Computed values

Crystal & Symmetry & Case & Theory & Remark & Result \\
\hline
HfAuAl & P-6m2 & (11-20) surface, 6.6 Å film & r²SCAN & - & density of states within about 0.2 eV of the Fermi level 0.736 states/eV per atom \\
NiVLaP2 (100) surface & No. 119 & 7.6 Å film & PBEsol & - & density of states within about 0.2 eV of the Fermi level 0.612 states/eV per atom; spin polarisation near the Fermi level 11.17 %; largest spin moment on one atom 1.697 μB \\
Zn4LaMg2 (100) surface & No. 139 & 10.4 Å film & optB88-vdW & doubtful & density of states within about 0.2 eV of the Fermi level 0.518 states/eV per atom \\
AgAu2SrGe & - & (010) thin film, about 9 Å thick ({100} on the underlying tetragonal axes) & PBEsol & - & density of states within about 0.2 eV of the Fermi level 0.432 states/eV per atom \\
TiNi2Cu & Pmmn & (100) surface, 8.3 Å film & HSE06 & - & density of states within about 0.2 eV of the Fermi level 0.493 states/eV per atom \\
Sc2YN & No. 166 & - & r²SCAN & - & density of states within about 0.2 eV of the Fermi level 1.151 states/eV per atom; mean Fermi velocity 1.929 10⁵ m/s \\
NiIrBaAs2 (100) surface & No. 119 & 8.0 Å film & r2SCAN+rVV10 & - & density of states within about 0.2 eV of the Fermi level 0.541 states/eV per atom \\
AgMg3Sr4 & - & (110) thin film, about 11 Å thick (on the ordered crystal's own axes) & r²SCAN & - & density of states within about 0.2 eV of the Fermi level 0.922 states/eV per atom \\
Cu6Pt (10-11) surface & No. 148 & 12.9 Å film & r²SCAN & - & density of states within about 0.2 eV of the Fermi level 0.334 states/eV per atom \\
Al5Ti & No. 12 & - & HSE06 & - & density of states within about 0.2 eV of the Fermi level 0.511 states/eV per atom \\
Rb2TcBr2I4 & C2/m & - & r2SCAN+D3(BJ) & - & density of states within about 0.2 eV of the Fermi level 1.282 states/eV per atom \\
Y4RuCu3 & P4/mmm & (110) surface, 12.0 Å film & r2SCAN+SOC & - & density of states within about 0.2 eV of the Fermi level 0.823 states/eV per atom \\
Ta8Cr & I4/mmm & - & HSE06 & - & density of states within about 0.2 eV of the Fermi level 0.993 states/eV per atom \\
Co2IrW & No. 63 & - & HSE06 & - & density of states within about 0.2 eV of the Fermi level 0.341 states/eV per atom; spin polarisation near the Fermi level -13.90 %; largest spin moment on one atom 1.593 μB \\
Al2Ni2Co & - & (001) thin film, about 7 Å thick (on the ordered crystal's own axes), with Pt for the outermost Ni & HSE06 & - & density of states within about 0.2 eV of the Fermi level 0.223 states/eV per atom \\
AgZr4 & No. 87 & - & r²SCAN & - & density of states within about 0.2 eV of the Fermi level 0.979 states/eV per atom \\
GaZnAu2Sr & No. 119 & - & r²SCAN & - & density of states within about 0.2 eV of the Fermi level 0.436 states/eV per atom \\
InZnNiPd (110) surface & No. 216 & 6.5 Å film & r²SCAN & - & density of states within about 0.2 eV of the Fermi level 0.488 states/eV per atom \\
TaPd3 & Pmmn & (001) surface, 9.7 Å film & PBEsol & - & density of states within about 0.2 eV of the Fermi level 0.594 states/eV per atom \\
Bi4Sc5Se & - & (001) thin film, about 15 Å thick (on the ordered crystal's own axes), with In for the outermost Bi & LDA & - & density of states within about 0.2 eV of the Fermi level 0.679 states/eV per atom \\
Ni4CaBaGe2 (11-20) surface & No. 187 & 10.2 Å film & HSE06 & doubtful & density of states within about 0.2 eV of the Fermi level 0.472 states/eV per atom \\
Ga2PtMg6 (10-10) surface & No. 189 & 20.1 Å film & LDA & - & density of states within about 0.2 eV of the Fermi level 0.412 states/eV per atom \\
MoHfSi4 (101) surface & No. 123 & 12.0 Å film & WC & - & density of states within about 0.2 eV of the Fermi level 0.464 states/eV per atom \\
Rh2MgSi (110) surface & No. 225 & 8.4 Å film & r²SCAN & - & density of states within about 0.2 eV of the Fermi level 0.438 states/eV per atom \\